r²SCAN on HSE06 geometries predicts that a pair made of titanium on the hafnium site and the hydrogen interstitial (Ti_Hf–H_i) in polar orthorhombic HfO2 (space group Pca21, orthorhombic) (charge -2, spin 1/2, about C1 symmetry, nucleus: O with 2 Hf at 2.02 to 2.12 Å and 1 Ti at 2.12 Å, 2.12 Å from the atom with the most spin) (remark: the electron may be partly the host's own; in a test radical the isotropic part was over 25% off the all-electron value) has an isotropic ¹⁷O hyperfine coupling a of -0.35 MHz and an axial ¹⁷O hyperfine coupling b (A∥ = a + 2b) of -2.02 MHz.
DD-PBE0 on HSE06 geometries predicts that a pair made of niobium on the zirconium site and an oxygen vacancy (Nb_Zr–V_O) in monoclinic ZrO2 (space group P21/c, monoclinic) (charge -1, spin 1, on the O site with 4 Zr at a mean 2.21 Å, about C1 symmetry, nucleus: O with 3 Zr at 2.17 to 2.19 Å and 1 Nb at 2.24 Å, 2.24 Å from the atom with the most spin) has an isotropic ¹⁷O hyperfine coupling a of 1.09 MHz, an axial ¹⁷O hyperfine coupling b (A∥ = a + 2b) of 1.89 MHz, a quadrupole coupling eQVzz/h of ¹⁷O of 0.65 MHz and a net spin on the atom (in its Voronoi cell) of 0.065 electrons.
PBEsol on HSE06 geometries gives a pair made of yttrium on the aluminum site and a native oxygen interstitial (Y_Al–O_i) in α-Al2O3 (charge +1, spin 1/2, about C1 symmetry, nucleus: O with 3 Al at 1.82 to 1.95 Å and 1 Y at 2.08 Å, 2.38 Å from the atom with the most spin) an isotropic ¹⁷O hyperfine coupling a of -4.33 MHz, an axial ¹⁷O hyperfine coupling b (A∥ = a + 2b) of -6.35 MHz, a quadrupole coupling eQVzz/h of ¹⁷O of 2.73 MHz and a net spin on the atom (in its Voronoi cell) of 0.035 electrons.